When NbCoSi [P4/nmm] is calculated with rMS-RPBEl, the formation energy is -0.69 eV/atom.

When Zn3AuSr [I4mm] is calculated with DFT-HSE06, the formation energy is -0.36 eV/atom.